Simulation summary

With vdW-DF2, we obtain for orthorhombic BaLaCuS₂Se [Cmcm, #63] an electron band mass of 0.79 mₑ.
With DD-r2SCANH, we obtain for orthorhombic SrCaY₄O₈ [Amm2, #38] (+2.4% biaxial strain parallel to (001), zero out-of-plane strain) a theoretical band gap of 5.83 eV.